a-In-Ga-O (cation ratio In:Ga = 3:1), O atom (neighbours In at 2.11 Å (which has 6 O), In at 2.14 Å (5 O), In at 2.15 Å (6 O), In at 2.58 Å (7 O)), defect-free, melt-quenched sample 7, broadened by 1 eV, energy scale aligned to the experimental peak of ZnO / r2SCAN with a full core hole (remark: not checked against measurements; a learned potential made the glass) / peak cross-section of the O K-edge absorption (1st of 3 peaks) 0.99 Mb / peak cross-section of the O K-edge absorption (2nd of 3 peaks) 0.81 Mb / peak cross-section of the O K-edge absorption (3rd of 3 peaks) 0.35 Mb
non-crystalline In–Ga–Zn oxide with [In]:[Ga]:[Zn] = 3:1:1, O atom (neighbours Ga at 1.81 Å (which has 4 O), Zn at 1.99 Å (4 O), In at 2.17 Å (5 O); 2.47 Å from the defect) at an O vacancy (charge +2; the missing O was bonded to 2 In, 1 Ga and 1 Zn; nearest metals Zn at 2.3 Å, In at 2.5 Å, In at 2.7 Å, Ga at 2.9 Å and In at 3.1 Å), smeared by 1 eV, energy axis anchored to the peak position measured for ZnO / r2SCAN with half a core hole (remark: not checked against measurements; a learned potential made the glass) / peak cross-section of the O K-edge absorption (1st of 4 peaks) 1.08 Mb / peak cross-section of the O K-edge absorption (2nd of 4 peaks) 0.76 Mb / peak cross-section of the O K-edge absorption (3rd of 4 peaks) 1.04 Mb / peak cross-section of the O K-edge absorption (4th of 4 peaks) 0.50 Mb
non-crystalline In–Ga–Zn oxide with [In]:[Ga]:[Zn] = 3:2:1, O atom (neighbours Ga at 1.82 Å (which has 5 O), Zn at 1.91 Å (4 O), Zn at 1.93 Å (5 O)), defect-free, melt-quenched sample 4, broadened by 1 eV, energy scale aligned to the experimental peak of ZnO / r2SCAN with half a core hole (remark: not checked against measurements; a learned potential made the glass) / peak cross-section of the O K-edge absorption (1st of 3 peaks) 1.26 Mb / peak cross-section of the O K-edge absorption (2nd of 3 peaks) 0.87 Mb / peak cross-section of the O K-edge absorption (3rd of 3 peaks) 0.45 Mb
non-crystalline In–Ga–Zn oxide with [In]:[Ga]:[Zn] = 2:1:3, O atom (of a hydroxyl; neighbours Zn at 1.93 Å (which has 5 O), In at 2.10 Å (6 O); H at 0.973 Å; 0.97 Å from the defect) at interstitial H (charge +1; as a hydroxyl; nearest metals Zn at 2.6 Å, Ga at 2.8 Å, In at 2.8 Å, In at 2.8 Å and Ga at 2.9 Å), smeared by 1 eV, energy axis anchored to the peak position measured for ZnO / LAK with a full core hole on r2SCAN geometries (remark: not checked against measurements; a learned potential made the glass; includes a lasting rearrangement of the glass) / peak cross-section of the O K-edge absorption (1st of 2 peaks) 1.33 Mb / peak cross-section of the O K-edge absorption (2nd of 2 peaks) 0.52 Mb
a-Ga-Zn-O (cation ratio Ga:Zn = 1:2), O atom (neighbours Ga at 1.81 Å (which has 3 O), Ga at 1.85 Å (4 O), Zn at 1.92 Å (3 O); 2.54 Å from the defect) at an O vacancy (charge 0; the missing O was bonded to 3 Ga and 1 Zn; nearest metals Ga at 1.6 Å, Ga at 1.7 Å, Ga at 2.1 Å, Zn at 2.4 Å and Ga at 3.1 Å), smeared by 1 eV, energy axis anchored to the peak position measured for ZnO / LAK with a full core hole on r2SCAN geometries (remark: not checked against measurements; a learned potential made the glass) / peak cross-section of the O K-edge absorption (1st of 5 peaks) 1.03 Mb / peak cross-section of the O K-edge absorption (2nd of 5 peaks) 1.03 Mb / peak cross-section of the O K-edge absorption (3rd of 5 peaks) 0.64 Mb / peak cross-section of the O K-edge absorption (4th of 5 peaks) 0.44 Mb / peak cross-section of the O K-edge absorption (5th of 5 peaks) 0.46 Mb
non-crystalline In–Ga–Zn oxide with [In]:[Ga]:[Zn] = 1:3:2, O atom (neighbours Ga at 1.83 Å (which has 4 O), Ga at 1.83 Å (4 O), Zn at 1.92 Å (4 O)), defect-free, melt-quenched sample 8, broadened by 1 eV, energy scale aligned to the experimental peak of ZnO / r2SCAN with half a core hole (remark: not checked against measurements; a learned potential made the glass) / peak cross-section of the O K-edge absorption (1st of 2 peaks) 1.64 Mb / peak cross-section of the O K-edge absorption (2nd of 2 peaks) 0.46 Mb
amorphous InGaZnO4 (cooled at 270 K/ps), O atom (neighbours Ga at 1.95 Å (which has 5 O), Zn at 2.02 Å (5 O), Zn at 2.04 Å (4 O), In at 2.25 Å (5 O)), defect-free, quenched sample 5, 1 eV broadening, energy scale calibrated to ZnO's measured peak / r2SCAN with a full core hole (remark: not checked against measurements; a learned potential made the glass) / peak cross-section of the O K-edge absorption (1st of 3 peaks) 1.01 Mb / peak cross-section of the O K-edge absorption (2nd of 3 peaks) 0.73 Mb / peak cross-section of the O K-edge absorption (3rd of 3 peaks) 0.64 Mb
amorphous Ga2O3, O atom (neighbours Ga at 1.82 Å (which has 4 O), Ga at 1.83 Å (4 O), Ga at 2.18 Å (5 O); 2.43 Å from the defect) at an O vacancy (charge +2; the missing O was bonded to 3 Ga; nearest metals Ga at 1.9 Å, Ga at 2.1 Å, Ga at 2.4 Å, Ga at 3.5 Å and Ga at 3.5 Å), 1 eV broadening, energy scale calibrated to ZnO's measured peak / r2SCAN with half a core hole (remark: not checked against measurements; a learned potential made the glass) / peak cross-section of the O K-edge absorption (1st of 2 peaks) 1.22 Mb / peak cross-section of the O K-edge absorption (2nd of 2 peaks) 1.02 Mb
a-In-Zn-O (cation ratio In:Zn = 5:1), O atom (neighbours In at 2.11 Å (which has 5 O), In at 2.14 Å (5 O), In at 2.20 Å (5 O); 3.22 Å from the defect) at an O vacancy (charge +2; the missing O was bonded to 3 In; nearest metals In at 2.3 Å, In at 2.5 Å, In at 3.0 Å, In at 3.6 Å and In at 3.7 Å), smeared by 1 eV, energy axis anchored to the peak position measured for ZnO / r2SCAN with a full core hole (remark: not checked against measurements; a learned potential made the glass; includes a lasting rearrangement of the glass) / peak cross-section of the O K-edge absorption (1st of 5 peaks) 0.85 Mb / peak cross-section of the O K-edge absorption (2nd of 5 peaks) 0.75 Mb / peak cross-section of the O K-edge absorption (3rd of 5 peaks) 0.78 Mb / peak cross-section of the O K-edge absorption (4th of 5 peaks) 0.70 Mb / peak cross-section of the O K-edge absorption (5th of 5 peaks) 0.63 Mb
a-In-Ga-O (cation ratio In:Ga = 1:1), O atom (neighbours Ga at 1.82 Å (which has 4 O), Ga at 1.84 Å (4 O), In at 2.24 Å (6 O); 1.98 Å from the defect) at an O vacancy (charge +2; the missing O was bonded to 1 In and 2 Ga; nearest metals Ga at 2.2 Å, Ga at 2.3 Å, In at 2.5 Å, Ga at 2.8 Å and Ga at 3.6 Å), smeared by 1 eV, energy axis anchored to the peak position measured for ZnO / r2SCAN with a full core hole (remark: not checked against measurements; a learned potential made the glass) / peak cross-section of the O K-edge absorption (1st of 2 peaks) 1.54 Mb / peak cross-section of the O K-edge absorption (2nd of 2 peaks) 0.66 Mb
a-Ga-Zn-O (cation ratio Ga:Zn = 5:1), O atom (neighbours Ga at 1.86 Å (which has 4 O), Ga at 1.86 Å (4 O), Ga at 1.97 Å (4 O); 2.4 Å from the defect) at an O vacancy (charge 0; the missing O was bonded to 3 Ga; nearest metals Ga at 1.4 Å, Ga at 1.6 Å, Ga at 2.0 Å, Ga at 2.8 Å and Zn at 3.1 Å), smeared by 1 eV, energy axis anchored to the peak position measured for ZnO / r2SCAN with half a core hole (remark: not checked against measurements; a learned potential made the glass) / peak cross-section of the O K-edge absorption (1st of 3 peaks) 1.10 Mb / peak cross-section of the O K-edge absorption (2nd of 3 peaks) 1.18 Mb / peak cross-section of the O K-edge absorption (3rd of 3 peaks) 0.57 Mb
non-crystalline In–Ga–Zn oxide with [In]:[Ga]:[Zn] = 2:1:2, O atom (neighbours Zn at 1.99 Å (which has 5 O), In at 2.18 Å (5 O), In at 2.24 Å (5 O), In at 2.26 Å (6 O)), defect-free, melt-quenched sample 6, broadened by 1 eV, energy scale aligned to the experimental peak of ZnO / r2SCAN with a full core hole (remark: not checked against measurements; a learned potential made the glass) / peak cross-section of the O K-edge absorption (1st of 4 peaks) 1.06 Mb / peak cross-section of the O K-edge absorption (2nd of 4 peaks) 0.68 Mb / peak cross-section of the O K-edge absorption (3rd of 4 peaks) 0.38 Mb / peak cross-section of the O K-edge absorption (4th of 4 peaks) 0.39 Mb
non-crystalline In–Ga–Zn oxide with [In]:[Ga]:[Zn] = 1:1:2, O atom (neighbours Ga at 1.87 Å (which has 4 O), Zn at 2.06 Å (5 O), In at 2.08 Å (5 O), Zn at 2.31 Å (5 O)), defect-free, melt-quenched sample 8, broadened by 1 eV, energy scale aligned to the experimental peak of ZnO / LAK with a full core hole on r2SCAN geometries (remark: not checked against measurements; a learned potential made the glass) / peak cross-section of the O K-edge absorption (1st of 3 peaks) 0.84 Mb / peak cross-section of the O K-edge absorption (2nd of 3 peaks) 0.88 Mb / peak cross-section of the O K-edge absorption (3rd of 3 peaks) 0.36 Mb
a-In-Ga-O (cation ratio In:Ga = 1:5), O atom (neighbours Ga at 1.84 Å (which has 5 O), Ga at 1.92 Å (5 O), In at 2.07 Å (5 O)), defect-free, melt-quenched sample 1, broadened by 1 eV, energy scale aligned to the experimental peak of ZnO / r2SCAN with half a core hole (remark: not checked against measurements; a learned potential made the glass) / peak cross-section of the O K-edge absorption (1st of 3 peaks) 1.10 Mb / peak cross-section of the O K-edge absorption (2nd of 3 peaks) 0.93 Mb / peak cross-section of the O K-edge absorption (3rd of 3 peaks) 0.82 Mb
amorphous In2O3, O atom (neighbours In at 2.15 Å (which has 5 O), In at 2.22 Å (6 O), In at 2.23 Å (5 O), In at 2.33 Å (6 O)), defect-free, quenched sample 5, 1 eV broadening, energy scale calibrated to ZnO's measured peak / r2SCAN with a full core hole (remark: not checked against measurements; a learned potential made the glass) / peak cross-section of the O K-edge absorption (1st of 4 peaks) 1.34 Mb / peak cross-section of the O K-edge absorption (2nd of 4 peaks) 0.76 Mb / peak cross-section of the O K-edge absorption (3rd of 4 peaks) 0.60 Mb / peak cross-section of the O K-edge absorption (4th of 4 peaks) 0.47 Mb
non-crystalline In–Ga–Zn oxide with [In]:[Ga]:[Zn] = 3:1:2, O atom (neighbours Zn at 1.95 Å (which has 4 O), In at 2.05 Å (5 O), In at 2.06 Å (6 O)), defect-free, melt-quenched sample 7, broadened by 1 eV, energy scale aligned to the experimental peak of ZnO / r2SCAN with a full core hole (remark: not checked against measurements; a learned potential made the glass) / peak cross-section of the O K-edge absorption (1st of 2 peaks) 0.89 Mb / peak cross-section of the O K-edge absorption (2nd of 2 peaks) 0.90 Mb
amorphous In-Ga-Zn oxide (In:Ga:Zn = 1:2:1), O atom (neighbours Ga at 1.83 Å (which has 4 O), Ga at 1.87 Å (4 O), Zn at 1.93 Å (4 O)), defect-free, quenched sample 7, 1 eV broadening, energy scale calibrated to ZnO's measured peak / LAK with a full core hole on r2SCAN geometries (remark: not checked against measurements; a learned potential made the glass) / peak cross-section of the O K-edge absorption (1st of 2 peaks) 1.26 Mb / peak cross-section of the O K-edge absorption (2nd of 2 peaks) 0.36 Mb
a-Ga-Zn-O (cation ratio Ga:Zn = 1:1), O atom (neighbours Ga at 1.85 Å (which has 4 O), Ga at 1.88 Å (4 O), Ga at 1.91 Å (4 O)), defect-free, melt-quenched sample 7, broadened by 1 eV, energy scale aligned to the experimental peak of ZnO / r2SCAN with a full core hole (remark: not checked against measurements; a learned potential made the glass) / peak cross-section of the O K-edge absorption (1st of 3 peaks) 1.28 Mb / peak cross-section of the O K-edge absorption (2nd of 3 peaks) 1.29 Mb / peak cross-section of the O K-edge absorption (3rd of 3 peaks) 0.35 Mb
non-crystalline In–Ga–Zn oxide with [In]:[Ga]:[Zn] = 2:3:1, O atom (of a hydroxyl; neighbours Ga at 1.89 Å (which has 4 O), Ga at 2.11 Å (5 O); H at 0.971 Å; 0.97 Å from the defect) at interstitial H (charge +1; as a hydroxyl; nearest metals Ga at 2.4 Å, Ga at 2.5 Å, Ga at 3.2 Å, Ga at 3.2 Å and In at 3.5 Å), smeared by 1 eV, energy axis anchored to the peak position measured for ZnO / LAK with a full core hole on r2SCAN geometries (remark: not checked against measurements; a learned potential made the glass; includes a lasting rearrangement of the glass) / peak cross-section of the O K-edge absorption (1st of 2 peaks) 1.65 Mb / peak cross-section of the O K-edge absorption (2nd of 2 peaks) 0.47 Mb
a-In-Zn-O (cation ratio In:Zn = 2:1), O atom (neighbours Zn at 1.90 Å (which has 5 O), In at 2.09 Å (5 O), In at 2.13 Å (6 O), In at 2.25 Å (6 O)), defect-free, melt-quenched sample 6, broadened by 1 eV, energy scale aligned to the experimental peak of ZnO / r2SCAN with half a core hole (remark: not checked against measurements; a learned potential made the glass) / peak cross-section of the O K-edge absorption (1st of 2 peaks) 0.93 Mb / peak cross-section of the O K-edge absorption (2nd of 2 peaks) 1.17 Mb
amorphous In-Ga oxide (In:Ga = 2:1), O atom (neighbours Ga at 1.93 Å (which has 5 O), In at 2.13 Å (5 O), In at 2.14 Å (5 O); 2.8 Å from the defect) at an O vacancy (charge 0; the missing O was bonded to 2 In and 1 Ga; nearest metals Ga at 1.7 Å, In at 1.9 Å, In at 2.4 Å, In at 3.0 Å and Ga at 3.1 Å), 1 eV broadening, energy scale calibrated to ZnO's measured peak / r2SCAN with a full core hole (remark: not checked against measurements; a learned potential made the glass) / peak cross-section of the O K-edge absorption (1st of 4 peaks) 0.85 Mb / peak cross-section of the O K-edge absorption (2nd of 4 peaks) 0.66 Mb / peak cross-section of the O K-edge absorption (3rd of 4 peaks) 0.75 Mb / peak cross-section of the O K-edge absorption (4th of 4 peaks) 0.45 Mb
a-Ga-Zn-O (cation ratio Ga:Zn = 2:1), O atom (neighbours Ga at 1.84 Å (which has 5 O), Ga at 1.88 Å (4 O), Zn at 1.96 Å (4 O)), defect-free, melt-quenched sample 7, broadened by 1 eV, energy scale aligned to the experimental peak of ZnO / r2SCAN with a full core hole (remark: not checked against measurements; a learned potential made the glass) / peak cross-section of the O K-edge absorption (1st of 4 peaks) 1.04 Mb / peak cross-section of the O K-edge absorption (2nd of 4 peaks) 0.97 Mb / peak cross-section of the O K-edge absorption (3rd of 4 peaks) 0.59 Mb / peak cross-section of the O K-edge absorption (4th of 4 peaks) 0.36 Mb
non-crystalline In–Ga–Zn oxide with [In]:[Ga]:[Zn] = 2:1:1, O atom (neighbours Ga at 1.89 Å (which has 4 O), In at 2.09 Å (5 O), In at 2.11 Å (5 O)), defect-free, melt-quenched sample 6, broadened by 1 eV, energy scale aligned to the experimental peak of ZnO / r2SCAN with a full core hole (remark: not checked against measurements; a learned potential made the glass) / peak cross-section of the O K-edge absorption (1st of 2 peaks) 0.95 Mb / peak cross-section of the O K-edge absorption (2nd of 2 peaks) 0.93 Mb
non-crystalline In–Ga–Zn oxide with [In]:[Ga]:[Zn] = 1:3:6, O atom (neighbours Zn at 1.88 Å (which has 3 O), Ga at 1.94 Å (4 O), Zn at 2.04 Å (4 O), Zn at 2.22 Å (4 O); 2.75 Å from the defect) at an O vacancy (charge +2; the missing O was bonded to 4 Zn; nearest metals Zn at 2.1 Å, Zn at 2.6 Å, Zn at 2.8 Å, Zn at 2.9 Å and Ga at 3.5 Å), smeared by 1 eV, energy axis anchored to the peak position measured for ZnO / LAK with a full core hole on r2SCAN geometries (remark: not checked against measurements; a learned potential made the glass) / peak cross-section of the O K-edge absorption (1st of 3 peaks) 1.07 Mb / peak cross-section of the O K-edge absorption (2nd of 3 peaks) 0.84 Mb / peak cross-section of the O K-edge absorption (3rd of 3 peaks) 0.49 Mb
non-crystalline In–Ga–Zn oxide with [In]:[Ga]:[Zn] = 5:1:6, O atom (neighbours In at 2.16 Å (which has 5 O), In at 2.16 Å (5 O), In at 2.26 Å (5 O), In at 2.27 Å (6 O); 2.71 Å from the defect) at an O vacancy (charge +2; the missing O was bonded to 3 In; nearest metals In at 2.1 Å, In at 2.3 Å, In at 2.4 Å, In at 3.0 Å and In at 3.2 Å), smeared by 1 eV, energy axis anchored to the peak position measured for ZnO / r2SCAN with a full core hole (remark: not checked against measurements; a learned potential made the glass) / peak cross-section of the O K-edge absorption (1st of 2 peaks) 0.84 Mb / peak cross-section of the O K-edge absorption (2nd of 2 peaks) 1.06 Mb
a-In-Ga-O (cation ratio In:Ga = 1:2), O atom (of a hydroxyl; neighbours Ga at 1.86 Å (which has 5 O), In at 2.28 Å (5 O); H at 0.973 Å; 0.97 Å from the defect) at interstitial H (charge +1; as a hydroxyl; nearest metals Ga at 2.5 Å, In at 2.9 Å, In at 2.9 Å, Ga at 3.0 Å and Ga at 3.2 Å), smeared by 1 eV, energy axis anchored to the peak position measured for ZnO / r2SCAN with a full core hole (remark: not checked against measurements; a learned potential made the glass; the structure isn't a minimum in HSE06) / peak cross-section of the O K-edge absorption (1st of 2 peaks) 1.46 Mb / peak cross-section of the O K-edge absorption (2nd of 2 peaks) 0.71 Mb
non-crystalline In–Ga–Zn oxide with [In]:[Ga]:[Zn] = 1:1:4, O atom (neighbours Zn at 1.94 Å (which has 4 O), Zn at 2.02 Å (4 O), Zn at 2.13 Å (3 O), In at 2.15 Å (5 O); 2.59 Å from the defect) at an O vacancy (charge 0; the missing O was bonded to 1 In and 3 Zn; nearest metals Zn at 1.5 Å, Zn at 1.6 Å, Zn at 1.6 Å, In at 2.4 Å and Zn at 3.6 Å), smeared by 1 eV, energy axis anchored to the peak position measured for ZnO / r2SCAN with a full core hole (remark: not checked against measurements; a learned potential made the glass) / peak cross-section of the O K-edge absorption (1st of 2 peaks) 1.24 Mb / peak cross-section of the O K-edge absorption (2nd of 2 peaks) 0.48 Mb
amorphous In-Ga-Zn oxide (In:Ga:Zn = 1:4:1), O atom (neighbours Ga at 1.88 Å (which has 5 O), Zn at 1.95 Å (4 O), Zn at 2.00 Å (4 O), In at 2.42 Å (6 O)), defect-free, quenched sample 3, 1 eV broadening, energy scale calibrated to ZnO's measured peak / r2SCAN with a full core hole (remark: not checked against measurements; a learned potential made the glass) / peak cross-section of the O K-edge absorption (1st of 3 peaks) 1.06 Mb / peak cross-section of the O K-edge absorption (2nd of 3 peaks) 0.55 Mb / peak cross-section of the O K-edge absorption (3rd of 3 peaks) 0.57 Mb
amorphous In-Ga-Zn oxide (In:Ga:Zn = 2:2:1), O atom (of a hydroxyl; neighbours Zn at 2.02 Å (which has 4 O), Ga at 2.03 Å (5 O), In at 2.30 Å (6 O); H at 0.971 Å; 0.97 Å from the defect) at interstitial H (charge +1; as a hydroxyl; nearest metals Ga at 2.4 Å, In at 2.5 Å, Ga at 2.5 Å, Zn at 2.6 Å and Ga at 2.9 Å), 1 eV broadening, energy scale calibrated to ZnO's measured peak / r2SCAN with half a core hole (remark: not checked against measurements; a learned potential made the glass) / peak cross-section of the O K-edge absorption (1st of 4 peaks) 1.66 Mb / peak cross-section of the O K-edge absorption (2nd of 4 peaks) 1.10 Mb / peak cross-section of the O K-edge absorption (3rd of 4 peaks) 0.53 Mb / peak cross-section of the O K-edge absorption (4th of 4 peaks) 0.52 Mb
amorphous Ga-Zn oxide (Ga:Zn = 1:5), O atom (neighbours Zn at 1.93 Å (which has 4 O), Zn at 1.96 Å (4 O), Zn at 1.99 Å (5 O), Zn at 2.10 Å (5 O)), defect-free, quenched sample 3, 1 eV broadening, energy scale calibrated to ZnO's measured peak / r2SCAN with half a core hole (remark: not checked against measurements; a learned potential made the glass) / peak cross-section of the O K-edge absorption (1st of 3 peaks) 1.02 Mb / peak cross-section of the O K-edge absorption (2nd of 3 peaks) 1.02 Mb / peak cross-section of the O K-edge absorption (3rd of 3 peaks) 0.53 Mb
amorphous In-Zn oxide (In:Zn = 1:2), O atom (of a hydroxyl; neighbours Zn at 1.95 Å (which has 4 O), Zn at 1.99 Å (4 O), Zn at 2.04 Å (4 O); H at 1.030 Å; 1.03 Å from the defect) at interstitial H (charge +1; as a hydroxyl; nearest metals Zn at 2.4 Å, Zn at 2.6 Å, Zn at 2.6 Å, Zn at 2.6 Å and Zn at 2.7 Å), 1 eV broadening, energy scale calibrated to ZnO's measured peak / r2SCAN with half a core hole (remark: not checked against measurements; a learned potential made the glass; the structure isn't a minimum in HSE06) / peak cross-section of the O K-edge absorption (1st of 2 peaks) 0.94 Mb / peak cross-section of the O K-edge absorption (2nd of 2 peaks) 1.26 Mb